Computed values

YAgPd₆O₈ in No. 200, neutral oxygen self-interstitial (Oᵢ), 32-atom cell, chemical potentials of the pure elements; MACE-MPA-0+D3(BJ) (machine-learned potential); formation energy 1.85 eV
Y4Pd3Ge in Pmm2, neutral H interstitial, 32-atom cell, from the pure elements; HSE06 (remark: doubtful: it includes the strain energy of another functional's geometry); formation energy -0.56 eV
Zr3PbO8 in I-42m, neutral O vacancy (3-fold site), 24-atom cell, from the pure elements; LDA (remark: doubtful: it includes the strain energy of another functional's geometry); formation energy 2.60 eV
LiSr₃TaO₆ in No. 167, neutral tantalum vacancy (V_Ta), 44-atom cell, chemical potentials of the pure elements; r2SCAN (remark: doubtful: it includes the strain energy of another functional's geometry); formation energy 17.54 eV
Ti₄CuGaN₂ in No. 187, neutral copper self-interstitial (Cuᵢ), 32-atom cell, chemical potentials of the pure elements; HSE06 (remark: doubtful: it includes the strain energy of another functional's geometry); formation energy 0.27 eV
La14InAl in P4/mmm, neutral In interstitial, 32-atom cell, from the pure elements; HSE06 (remark: doubtful: it includes the strain energy of another functional's geometry); formation energy -0.13 eV
BaMg₂PtAu in No. 107, neutral platinum-on-gold antisite defect (Pt_Au), 25-atom cell, chemical potentials of the pure elements; r²SCAN+D3(BJ)-ATM; formation energy -0.42 eV
CaZnIn in No. 157, neutral indium-on-zinc antisite defect (In_Zn), 27-atom cell, chemical potentials of the pure elements; LDA (remark: doubtful: it includes the strain energy of another functional's geometry); formation energy -0.75 eV
Hf₅ZrN₅ in No. 12, neutral oxygen interstitial (Oᵢ), 44-atom cell, chemical potentials of the pure elements; SevenNet-l3i5 (machine-learned potential); formation energy -4.76 eV
In₂Ga₂S₃Se₃ in No. 8, neutral sulfur self-interstitial (Sᵢ), 30-atom cell, chemical potentials of the pure elements; LDA (remark: doubtful: it includes the strain energy of another functional's geometry); formation energy 0.71 eV
Sr₃Pt₄Zn₄ in No. 121, neutral zinc vacancy (V_Zn), 33-atom cell, chemical potentials of the pure elements; PBEsol (remark: doubtful); formation energy 1.32 eV
Pb₆Sn₂Se₇Te in No. 6, neutral selenium vacancy (V_Se) (site 1 of 7), 32-atom cell, chemical potentials of the pure elements; HSE06 (remark: doubtful: it includes the strain energy of another functional's geometry); formation energy 2.47 eV
Zr₂TiS₆ in No. 164, neutral zirconium-on-titanium antisite defect (Zr_Ti), 36-atom cell, chemical potentials of the pure elements; r2SCAN (remark: doubtful: it includes the strain energy of another functional's geometry); formation energy -1.04 eV
Ca₂Zn₃Ga₄Sn in No. 115, neutral tin-on-calcium antisite defect (Sn_Ca), 30-atom cell, chemical potentials of the pure elements; PBEsol; formation energy 2.23 eV
LuFe₄Al₈ in No. 139, neutral carbon interstitial (Cᵢ), 26-atom cell, chemical potentials of the pure elements; SevenNet-0 (machine-learned potential); formation energy 0.79 eV
MgRhCu₂ in No. 123, neutral copper vacancy (V_Cu), 32-atom cell, chemical potentials of the pure elements; PET-OMAD-S (machine-learned potential); formation energy 1.31 eV
K₄BeAs₂ in No. 166, neutral beryllium-on-arsenic antisite defect (Be_As), 49-atom cell, chemical potentials of the pure elements; SevenNet-l3i5 (machine-learned potential); formation energy 3.82 eV
Th₇Te₁₂ in No. 174, neutral tellurium vacancy (V_Te) (site 3 of 4), Te-rich limit, 38-atom supercell; PET-MAD-S 1.6 (machine-learned potential); formation energy 3.75 eV
Zr2WMo3 in R-3m, neutral W-on-Zr antisite, 24-atom cell, from the pure elements; vdW-DF3-opt1 (remark: doubtful: it includes the strain energy of another functional's geometry); formation energy 1.81 eV
In₃Ga₄AsSb₆ in No. 8, neutral antimony vacancy (V_Sb) (site 4 of 6), 42-atom cell, chemical potentials of the pure elements; SevenNet-l3i5 (machine-learned potential); formation energy 1.89 eV
YGaSe₂ in No. 166, neutral selenium-on-gallium antisite defect (Se_Ga), 28-atom cell, chemical potentials of the pure elements; PBEsol; formation energy 2.66 eV
ordered CdSe₀.₂₅Te₀.₇₅ in No. 6, neutral cadmium-on-tellurium antisite defect (Cd_Te) (site 4 of 6), 32-atom cell, chemical potentials of the pure elements; PET-OMat-S (machine-learned potential); formation energy 2.48 eV
V6CrGe in Pm-3, neutral H interstitial, 32-atom cell, from the pure elements; HSE06 (remark: doubtful: it includes the strain energy of another functional's geometry); formation energy -0.40 eV
ordered Ag₃In₀.₂₅Al₀.₇₅ in No. 123, neutral silver vacancy (V_Ag) (site 2 of 5), 32-atom cell, chemical potentials of the pure elements; HSE06 (remark: doubtful: it includes the strain energy of another functional's geometry); formation energy 0.82 eV
YScSe₂ in No. 123, neutral scandium-on-selenium antisite defect (Sc_Se) (next to 4 Sc and 2 Y), 32-atom cell, chemical potentials of the pure elements; PBEsol (remark: doubtful); formation energy 4.92 eV
Ti₂Mo₄Si₅ in No. 15, neutral titanium-on-silicon antisite defect (Ti_Si) (next to 4 Mo, 2 Si and 4 Ti), 44-atom cell, chemical potentials of the pure elements; r²SCAN+SOC; formation energy 1.79 eV
Sr₄Sb₃ in No. 220, neutral antimony vacancy (V_Sb), Sr-rich limit, 28-atom supercell; rMS-RPBEl; formation energy -2.05 eV
SrPdMnGe₂ in No. 119, neutral manganese-on-palladium antisite defect (Mn_Pd), 25-atom cell, chemical potentials of the pure elements; vdW-DF-C09 (remark: doubtful: it includes the strain energy of another functional's geometry); formation energy 1.62 eV
Bi2InO4F in C2/m, neutral O interstitial, 24-atom cell, from the pure elements; r2SCAN; formation energy 1.97 eV
HfZrTi₃N₅ in No. 160, neutral titanium-on-hafnium antisite defect (Ti_Hf), 40-atom cell, chemical potentials of the pure elements; PET-OMat-S (machine-learned potential); formation energy 0.06 eV
Mg₂Pd₃Sb in No. 164, neutral magnesium-on-antimony antisite defect (Mg_Sb), 36-atom cell, chemical potentials of the pure elements; r2SCAN; formation energy -0.51 eV
Pb3SSe2 in P-1, neutral Pb interstitial, 24-atom cell, from the pure elements; HSE06 (remark: doubtful: it includes the strain energy of another functional's geometry); formation energy 2.75 eV